Simulation summary

formula  space group  theory  intrinsic conductivity per unit relaxation time (σ/τ) at T = 900 K [×10¹⁸ per Ω m s]
SnGeS3  P2_1/c  r2SCAN + SOC  0.00027